Calculated properties

trigonal AlHgSCl in P3m1 / MACE-MPA-0 (machine-learned potential) / Hill shear modulus 6.75 GPa / E_VRH 17.96 GPa / elastic tensor component C11 53.11 GPa / elastic tensor component C12 17.83 GPa / elastic tensor component C13 5.33 GPa / elastic tensor component C33 19.36 GPa
cubic GaAgScLa(110) in F-43m, 12.6 Å film / HSE / computed band-gap energy 0.00 eV
chalcopyrite CuBS2, Mo at the Cu position (Mo(Cu)), 1 in 10 / GGA-PBEsol / substitution energy 3.38 eV
orthorhombic Ag2Zn2Cd6Sr in Amm2 / GGA-PBEsol / volume per atom 21.0 A^3/atom